C on Si's site with added H near the interface of nitrided SiO2 on the polar faces of 4H-SiC, 5.8 Å into the 4H-SiC from interface 1, the Si face, (0001), of 4H-SiC against nitrided SiO2
functional: r2SCAN meta-GGA
remark: one site in one model; shallow levels aren't counted
trap charge state in equilibrium with EF at Ev of 4H-SiC: 1 e
stable charge state at the CBM of 4H-SiC: -1 e